{"formula": "μ-Nb6Fe7", "xc": "r²SCAN+DMFT at 600 K with a fixed double counting, paramagnetic, with an assumed rate for phonons", "dc resistivity ρ at T = 600 K (DMFT) [μΩ·cm]": 72}